DFT results

Task: estimate the rev-vdW-DF2 result for the ruthenium film growth reaction RuCl4(g) + 2 CH3OH(g) → Ru(s) + 2 HCHO(g) + 4 HCl(g) (remark: this method missed its lab check, putting depositions too far uphill).
Answer: electronic energy change of the reaction, ΔE 0.41 eV, reaction free energy at 200 °C with each gas at 1 bar -1.92 eV, reaction free energy at 300 °C with each gas at 1 bar -2.29 eV and reaction free energy at 400 °C with each gas at 1 bar -2.67 eV

Task: estimate the rev-vdW-DF2 result for the reaction Rh(EtCp)(chd)(g) + 13 NH3(g) → Rh(s) + 13 HCN(g) + 43/2 H2(g) (chd: 1,3-cyclohexadiene) (remark: this method missed its lab check, putting depositions too far uphill).
Answer: electronic energy change of the reaction, ΔE 28.03 eV, reaction free energy at 200 °C with each gas at 1 bar 9.82 eV, reaction free energy at 300 °C with each gas at 1 bar 7.06 eV and reaction free energy at 400 °C with each gas at 1 bar 4.24 eV

Q: What does r2SCAN+rVV10//rev-vdW-DF2 give for the reaction Ir(cod)Cp(g) + 1/2 chd(g) → Ir(s) + cod(g) + 1/2 C6H6(g) + CpH(g) (chd: 1,3-cyclohexadiene, cod: 1,5-cyclooctadiene) (remark: this method missed its lab check, putting depositions too far uphill)?
A: The electronic energy change of the reaction, ΔE is -0.14 eV, the reaction free energy at 200 °C with each gas at 1 bar is -1.09 eV, the reaction free energy at 300 °C with each gas at 1 bar is -1.27 eV and the reaction free energy at 400 °C with each gas at 1 bar is -1.46 eV.

Task: estimate the RPBE//rev-vdW-DF2 result for the reaction MoO2Cl2(g) + 3 CH3CH(CH3)OH(g) → Mo(s) + 3 CH3C(CH3)O(g) + 2 HCl(g) + 2 H2O(g) (remark: this method missed its lab check, putting depositions too far uphill).
Answer: electronic energy change of the reaction, ΔE 2.51 eV, reaction free energy at 200 °C with each gas at 1 bar -0.10 eV, reaction free energy at 300 °C with each gas at 1 bar -0.57 eV and reaction free energy at 400 °C with each gas at 1 bar -1.04 eV